We ran r2SCAN ΔSCF on r2SCAN+rVV10 geometries on a C atom (in C9H24HfN3; bonded to 3 H and C; one of 3 alike) of the adsorbed product of the step N-H* + Hf(NEtMe)4 → N-Hf(NEtMe)3* + HNEtMe on α-cristobalite SiO2(101) surface with 4.9 NH2 groups per nm² (0.61 nm⁻² coverage) (remark: not checked against measurements; one of several forms of this termination; the surface is metastable, as it has a lower form; the product may have lower forms) and found that its C 1s core-level shift vs. C bound to 3 H and another C in gas-phase TEMAH is -1.11 eV, its initial-state part of the C 1s shift (relative to C bonded to 3 H and C in gaseous Hf(NEtMe)4) is -0.41 eV and its final-state (screening) part of the C 1s shift (relative to C bonded to 3 H and C in gaseous Hf(NEtMe)4) is -0.70 eV.